Crystal  System  Method  Remark  Result
low-density a-InGaZnO4 (ρ = 5.24 g/cm³)  O atom (bonded to 1 In, 1 Ga and 1 Zn; to 1 In, 1 Ga and 2 Zn without the defect; 2.91 Å from the defect) at an O vacancy holding one H (charge +1; as H on metal; the missing O was bonded to 2 Ga and 2 Zn; nearest metals Ga at 1.8 Å, Ga at 1.9 Å, Zn at 2.6 Å, Zn at 3.3 Å and Zn at 3.6 Å)  HSE06 on r²SCAN geometries  such values missed their lab check; a learned potential made the glass  ¹⁷O quadrupolar coupling constant C_Q 4.13 MHz
In-Zn-O in the amorphous phase (In:Zn at. ratio 1:3)  O atom (bonded to 2 In and 2 Zn; 2.60 Å from the defect) at interstitial H (charge -1; as H on metal; nearest metals In at 2.0 Å, In at 2.1 Å, Zn at 2.4 Å, Zn at 2.6 Å and Zn at 2.7 Å)  DFT (r2SCAN)  such values missed their lab check; a learned potential made the glass; usually not the lowest form at this charge  ¹⁷O quadrupolar coupling constant C_Q 1.60 MHz; ηQ 0.86
Ga-Zn-O in the amorphous phase (Ga:Zn at. ratio 1:1)  O atom (bonded to 1 Ga and 3 Zn; 2.95 Å from the defect) at interstitial H (charge -1; as H on metal; nearest metals Zn at 1.6 Å, Zn at 1.9 Å, Ga at 2.2 Å, Ga at 3.0 Å and Ga at 3.1 Å)  HSE06 on r²SCAN geometries  such values missed their lab check; a learned potential made the glass; usually not the lowest form at this charge  ¹⁷O quadrupolar coupling constant C_Q -3.82 MHz